Computed values

barium metavanadate (C222), ion: Cu, by: interstitial, directions: 1
functional: a learned potential (on structures that it relaxed and DFT didn't)
ML-potential diffusion barrier for interstitial copper along the most favourable path: 0.263 eV

trirutile cobalt(II) tantalate, ion: Cu, by: interstitial, directions: 1
functional: a learned potential (on structures that it relaxed and DFT didn't)
ML-potential diffusion barrier for interstitial copper along the most favourable path: 0.61 eV

lead zirconate titanate 50/50 (P4mm), ion: Cu, by: interstitial, directions: 1
functional: a learned potential (on structures that it relaxed and DFT didn't)
ML-potential diffusion barrier for interstitial copper along the most favourable path: 0.82 eV

FeAlO3 (R-3), ion: Cu, by: interstitial, directions: 1
functional: a learned potential (on structures that it relaxed and DFT didn't)
ML-potential diffusion barrier for interstitial copper along the most favourable path: 2.061 eV

Li2CoSnO4 (P2/m), ion: Cu, by: interstitial, directions: 1
functional: a learned potential (on structures that it relaxed and DFT didn't)
ML-potential diffusion barrier for interstitial copper along the most favourable path: 0.543 eV

Ti2SnO6 (P42/mnm), ion: Cu, by: interstitial, directions: 1
functional: a learned potential (on structures that it relaxed and DFT didn't)
ML-potential diffusion barrier for interstitial copper along the most favourable path: 0.797 eV

Lu2ZrO5 (Cmcm), ion: Cu, by: interstitial, directions: 1
functional: a learned potential (on structures that it relaxed and DFT didn't)
ML-potential diffusion barrier for interstitial copper along the most favourable path: 1.33 eV

Zn3WN4 (Pmn21), ion: Cu, by: interstitial, directions: 1
functional: a learned potential (on structures that it relaxed and DFT didn't)
ML-potential diffusion barrier for interstitial copper along the most favourable path: 0.693 eV

inverse spinel FeGa2O4 (Imma), ion: Cu, by: interstitial, directions: 1
functional: a learned potential (on structures that it relaxed and DFT didn't)
ML-potential diffusion barrier for interstitial copper along the most favourable path: 0.592 eV

CrGeSbO6 (P-421m), ion: Cu, by: interstitial, directions: 1
functional: a learned potential (on structures that it relaxed and DFT didn't)
ML-potential diffusion barrier for interstitial copper along the most favourable path: 1.861 eV

Mg8Mn3O11 (R-3m), ion: Cu, by: interstitial, directions: 1
functional: a learned potential (on structures that it relaxed and DFT didn't)
ML-potential diffusion barrier for interstitial copper along the most favourable path: 0.057 eV

Ti2VO5 (C2/c), ion: Cu, by: interstitial, directions: 1
functional: a learned potential (on structures that it relaxed and DFT didn't)
ML-potential diffusion barrier for interstitial copper along the most favourable path: 0.60 eV

Ba2MgMoO6 (Fm-3m), ion: Cu, by: interstitial, directions: 1
functional: a learned potential (on structures that it relaxed and DFT didn't)
ML-potential diffusion barrier for interstitial copper along the most favourable path: 0.383 eV

Pb2Ti3O8 (C2/m), ion: Cu, by: interstitial, directions: 1
functional: a learned potential (on structures that it relaxed and DFT didn't)
ML-potential diffusion barrier for interstitial copper along the most favourable path: 0.968 eV

In2(CN2)3 (R-3c), ion: Cu, by: interstitial, directions: 1
functional: a learned potential (on structures that it relaxed and DFT didn't)
ML-potential diffusion barrier for interstitial copper along the most favourable path: 1.256 eV

Hf2ZrN4 (Cmcm), ion: Cu, by: interstitial, directions: 1
functional: a learned potential (on structures that it relaxed and DFT didn't)
ML-potential diffusion barrier for interstitial copper along the most favourable path: 3.12 eV

mullite-type Bi2Fe4O9, ion: Cu, by: interstitial, directions: 1
functional: a learned potential (on structures that it relaxed and DFT didn't)
ML-potential diffusion barrier for interstitial copper along the most favourable path: 0.856 eV

SnGe2O6 (C2), ion: Cu, by: interstitial, directions: 1
functional: a learned potential (on structures that it relaxed and DFT didn't)
ML-potential diffusion barrier for interstitial copper along the most favourable path: 0.27 eV

spinel manganese gallium oxide, ion: Cu, by: interstitial, directions: 1
functional: a learned potential (on structures that it relaxed and DFT didn't)
ML-potential diffusion barrier for interstitial copper along the most favourable path: 0.407 eV

CaFe2O4-type BaLa2O4, ion: Cu, by: interstitial, directions: 1
functional: a learned potential (on structures that it relaxed and DFT didn't)
ML-potential diffusion barrier for interstitial copper along the most favourable path: 1.165 eV

Fe3Si2O8 (P21/c), ion: Cu, by: interstitial, directions: 1
functional: a learned potential (on structures that it relaxed and DFT didn't)
remark: here with no correction for the supercell's size
ML-potential diffusion barrier for interstitial copper along the most favourable path: 2.258 eV